Calculated properties

ferroelectric orthorhombic hafnia, nearest-neighbor H_i–La_Hf pair, charge +1, spin 1/2, about C1 symmetry, nucleus: O with 1 O at 2.07 Å and 4 Hf at 2.21 to 2.29 Å, 2.07 Å from the atom with the most spin | DD-PBE0 on HSE06 geometries (remark: a lower, rearranged state exists; the electron may be partly the host's own) | isotropic ¹⁷O hyperfine coupling a: -66.5 MHz | axial ¹⁷O hyperfine coupling b (A∥ = a + 2b): -65.1 MHz | quadrupole coupling eQVzz/h of ¹⁷O: -6.26 MHz | net spin on the atom (in its Voronoi cell): 0.396 electrons
alpha-Al2O3 (space group R-3c), Rh on Al's site, charge +2, spin 1, about C1 symmetry, nucleus: O with 4 Al at 1.85 to 2.02 Å, 3.48 Å from the atom with the most spin, mean of 2 alike | DD-PBE0 on HSE06 geometries | isotropic ¹⁷O hyperfine coupling a: -1.82 MHz | axial ¹⁷O hyperfine coupling b (A∥ = a + 2b): -1.73 MHz | quadrupole coupling eQVzz/h of ¹⁷O: 2.17 MHz | net spin on the atom (in its Voronoi cell): 0.016 electrons
rutile GeO2 (space group P42/mnm), Cu on Ge's site, charge -2, spin 1/2, about C2h symmetry, nucleus: O with 2 Ge at 1.79 Å and 1 Cu at 2.05 Å, 2.05 Å from the atom with the most spin, mean of 2 alike | r2SCAN on HSE06 geometries (remark: in a test radical the isotropic part was over 25% off the all-electron value) | isotropic ¹⁷O hyperfine coupling a: 2.92 MHz | axial ¹⁷O hyperfine coupling b (A∥ = a + 2b): -2.83 MHz
monoclinic ZrO2 (space group P21/c), Y on Zr's site next to Y on Zr's site, charge -1, spin 1/2, about C1 symmetry, nucleus: O with 1 Zr at 2.12 Å and 2 Y at 2.27 to 2.34 Å, with the most spin | DD-PBE0 on HSE06 geometries (remark: this charge is never the stable one) | isotropic ¹⁷O hyperfine coupling a: -37.0 MHz | axial ¹⁷O hyperfine coupling b (A∥ = a + 2b): -120 MHz | quadrupole coupling eQVzz/h of ¹⁷O: -15.0 MHz | net spin on the atom (in its Voronoi cell): 0.822 electrons